Simulation summary

| Formula | System | Functional | Remark | Surface stress f along the 5.75 Å cell axis (f > 0 for tension) [N/m] | Diagonal component of the surface stress tensor perpendicular to the 5.75 Å lattice vector (tension taken as positive) [N/m] | Surface shear stress magnitude along the 5.75 Å cell vector [N/m] |
|---|---|---|---|---|---|---|
| free-standing (110)-cut membrane of rutile-structured GeO$_{2}$ (P42/mnm) comprising 4 cationic layers | 2×1 cell, with 4 H2O taken up on each face per 36 Å² cell | r²SCAN+rVV10 | not checked against measurements | 0.82 | -1.26 | 0.00 |